Computed values

Task: estimate the PBE0-D3(BJ)//ωB97X-D3(BJ) result for the gas-phase dissociation PH(OMe) → P(OMe) + H (remark: not checked against measurements).
Answer: D_0 3.04 eV

Q: What does PBE0-D3(BJ)//ωB97X-D3(BJ) give for the gas-phase dissociation C2F5COF → CF3CF2CO + F (parent molecule: pentafluoropropionyl fluoride) (remark: not checked against measurements)?
A: The D_0 is 4.99 eV.

Task: estimate the ωB97M-V//ωB97X-D3(BJ) result for GeF(NH$_{2}$) → Ge(NH$_{2}$) + F (gas phase) (remark: not checked against measurements).
Answer: D_0 5.51 eV

Task: estimate the CCSD(T)//ωB97X-D3(BJ) result for MnH$_{2}$ → MnH + H (gas phase) (remark: not checked against measurements; a ground state's spin is unsure).
Answer: D_0 2.99 eV

Task: estimate the CCSD(T)//ωB97X-D3(BJ) result for the gas-phase fragmentation of Ag(O$_{2}$CH) into atomic silver and O$_{2}$CH (remark: not checked against measurements).
Answer: D_0 3.23 eV

Q: What does CCSD(T)//ωB97X-D3(BJ) give for the gas-phase dissociation SiCl3Br → SiCl2Br + Cl (remark: not checked against measurements)?
A: The D_0 is 4.62 eV.

Task: estimate the PBE0-D3(BJ)//ωB97X-D3(BJ) result for the gas-phase dissociation InEtCl → InEt + Cl (remark: not checked against measurements).
Answer: D_0 2.97 eV

Task: estimate the B2GP-PLYP-D3(BJ)//ωB97X-D3(BJ) result for the reaction AsH(OH)(g) → AsH(g) + OH(g) (remark: not checked against measurements).
Answer: D_0 3.25 eV